Computed values

crystal  symmetry  case  method  remark  result
β-Si<sub>3</sub>N<sub>4</sub>(0001) (NH<sub>2</sub>: 6.0/nm², NH: 6.0/nm²)  -  reaction N-H* + GeF4 → N-GeF3* + HF (first ligand exchange), 1.50 nm² cell  transition-state theory on HSE06-D3(BJ)//r²SCAN+rVV10  r2SCAN+rVV10 missed its lab check on barriers  lg(k/s⁻¹) for passage over the barrier from the adsorbed state at 100 °C 1.9; lg(k/s⁻¹) for passage over the barrier from the adsorbed state at 200 °C 4.3; lg(k/s⁻¹) for passage over the barrier from the adsorbed state at 300 °C 5.8; lg(k/s⁻¹) for passage over the barrier from the adsorbed state at 400 °C 6.9
amorphous indium gallium oxide with an atomic In:Ga ratio of 3:1  -  O atom (of a hydroxyl; neighbours In at 2.18 Å (which has 6 O), In at 2.20 Å (5 O), In at 2.33 Å (6 O); H at 0.971 Å; 0.97 Å from the defect) at interstitial H (charge +1; as a hydroxyl; nearest metals In at 2.7 Å, In at 2.7 Å, In at 2.8 Å, Ga at 3.1 Å and In at 3.5 Å)  DFT (r2SCAN)  such values missed their lab check; a learned potential made the glass  ¹⁷O quadrupole coupling constant (C_Q) -6.27 MHz; EFG asymmetry parameter η 0.16
aminated monoclinic HfO<sub>2</sub>(001) with 3.8 bridging NH<sub>2</sub> and 3.8 bridging OH per square nanometre  -  band of the antisymmetric Hf-O stretch of OH bonded to two Hf (4 modes per cell), 1.1 nm² cell  r²SCAN+rVV10  -  average bond length for the stretching mode 2.143 Å; Cartesian force constant of the bonded pair projected onto the bond axis 5.0 eV/Å²
reactant complex of the gas-phase oxidative addition Ru(C2H5)Cp(CO) + PH3 → RuH(C2H5)(PH2)Cp(CO)  -  singlet  PBE0-D3(BJ)//ωB97X-D3(BJ)  not checked against measurements  relative enthalpy at 298 K (vs. separated reactants) -116.3 kJ mol⁻¹
bare rutile GeO2(110)  -  etch step CH2F2(g) → CH2F (on 1 O) + F (on 1 Ge) (CH2F2 breaking its C-F bond), 1.07 nm² cell  r²SCAN+rVV10  not checked against measurements; sensitive to the slab's thickness  E<sub>ads</sub> of the reactant (negative if bound) -0.85 eV; E<sub>rxn</sub> (product minus isolated reactants) -2.03 eV
a bilayer of ZrSSe (Se-Zr-S from the bottom) on SnSe2 in AbC AbC stacking  -  sites lettered from the bottom, anions in capitals, strained to a common lattice  rev-vdW-DF2  not checked against measurements  E<sub>VBM</sub> − E<sub>vac</sub> (top side) -5.922 eV; E<sub>CBM</sub> w.r.t. the vacuum above the top surface -5.378 eV
clean w-ZnO(10-10)  -  reaction ZrCp(NMe2)3 → Zr(C5H5)(NMe2)2* + NMe2* (dissociative adsorption), 1.34 nm² cell  r²SCAN+rVV10  not checked against measurements  reactant adsorption energy (negative if bound) -3.15 eV; energy change on going from the separated reactants to the product -3.36 eV; reaction energy at the most stable site found, from separated reactants to product -4.12 eV
interstitial H near the interface of SiO2 on Si(001)  -  0.6 Å into the amorphous SiO2 from interface 1, bonded to 2 Si at charge +1, bonded to 1 Si at charge -1, Fermi level at the VBM of Si, against H2 molecules  hybrid DFT (HSE06)  one site in one model; its depth differs with its charge; not checked against measurements  formation energy (q = +1) 0.40 eV
H-terminated Si(111) (one H per surface Si atom)  -  etch step (*Si)3Si• + IF5(g) → (*Si)3SiF + IF4(g) (the dangling bond taking F from IF5), 1.15 nm² cell  HSE06-D3(BJ)//r²SCAN+rVV10  its k-points omit Γ, so the gap may be too wide  computed energy gap E<sub>g</sub> of the thin slab with its surface states prior to the reaction 1.49 eV; slab valence band maximum (VBM) including surface states, relative to vacuum, before reaction -5.30 eV; energy of the lowest unoccupied state of the initial slab, referenced to vacuum -3.80 eV; computed thin-slab bandgap (transition state, surface states included) 1.10 eV; computed gap between the highest occupied and lowest unoccupied levels of the thin slab, surface states included, after the step and loss of any gaseous product 1.84 eV; highest occupied orbital energy ε<sub>HOMO</sub> of the slab relative to E<sub>vac</sub> (post-step, any volatile product removed) -5.50 eV
IrSi  Pnma  vacancy-assisted Ta migration, on Ir's site, paired with a vacancy of Ir, axes b < a < c  PBEsol on r²SCAN geometries  not checked against measurements; an upper bound; activation energies built on it missed their lab check  energy barrier for migration parallel to [010] 3.34 eV; upper bound on the migration barrier within the (100) plane 3.72 eV; upper bound on the migration barrier for three-dimensional diffusion 3.78 eV; maximum saddle-point energy of the dopant-moving jumps, with the lowest dopant–vacancy pair as zero 3.34 eV
tetragonal rutile SnO<sub>2</sub>  -  Rh on the Sn site, charge +1, spin 1, about D2h symmetry, nucleus: Sn with 6 O at 2.05 to 2.10 Å, 3.2 Å from the atom with the most spin, mean of 2 alike  PBEsol on HSE06 geometries  -  atomic spin population (Voronoi partitioning) -0.002 electrons
amorphous SiO<sub>2</sub> with a free OH density of 1.4 nm⁻²  -  etch step (*O)3Si(OH) + HF(g) → (*O)2SiF(OH) + *OH (HF breaking the Si-O back bond), at the Si that starts bonded to O at 1.62, O at 1.63, O at 1.65 and O at 1.66 Å, whose 1.66 Å bond breaks, 1.45 nm² cell  transition-state theory on rev-vdW-DF2//r²SCAN+rVV10  r2SCAN+rVV10 missed its lab check on barriers; one patch of a glass that a learned potential made; one site of one small amorphous model; the surface is metastable, as it has a lower form  log10 of the rate constant in s⁻¹ for passage from the adsorbed state through the TS at 25 °C 0.1; log10 of the rate constant in s⁻¹ for passage from the adsorbed state through the TS at 250 °C 5.1; log10 of the rate constant in s⁻¹ for passage from the adsorbed state through the TS at 600 °C 7.7
vapor-phase conversion of Ta(CH<sub>3</sub>)<sub>2</sub>F<sub>3</sub> and Al(CH<sub>3</sub>)<sub>3</sub> into Ta(CH<sub>3</sub>)<sub>3</sub>F<sub>2</sub> and Al(CH<sub>3</sub>)<sub>2</sub>F by exchange of ligands  -  -  PBE0-D3(BJ)//ωB97X-D3(BJ)  not checked against measurements  ΔH<sub>r</sub>(T = 298 K) -14.7 kJ mol⁻¹
Re on Cu's site in amorphous Cu50Ta50  -  mean over sites  DFT (r2SCAN)  this method missed its lab check; a learned potential made the glass; only 2 sites gave a value; sites were chosen for an easy hop of the host's atom  E<sub>a</sub>(vacancy hop) − E<sub>a</sub>(Cu self-hop), from barrier difference minus vacancy binding 0.00 eV
gaseous MeCN  -  name: acetonitrile  binary-encounter-Bethe (BEB) theory on G0W0 levels//ωB97X-D3(BJ)  this method missed its lab check  peak value of the total electron ionisation cross-section Q<sub>ion</sub> 6.17 Å²
CO<sub>2</sub>* dissociation to CO* + O* on O/Ru(10-15) with an initial coverage of 8.9 O atoms/nm²  -  1.35 nm² cell  harmonic transition-state theory on rev-vdW-DF2  this method missed its lab check on clean surfaces' barriers; the layer rearranges into a higher form than its reference, and a lower one may exist; the barrier may be too high, as the path starts above the reactants' lowest state; the search may have missed a lower arrangement of the layer  log10 of the backward rate constant in site⁻¹ s⁻¹ at 300 °C and unit coverages 5.6